DFT results

When the (010) facet of Al2 As4 Ba2 Sr1 (space group C2/m) (film thickness 8.3 Å) is calculated with GAM, the workfunction is 3.24 eV.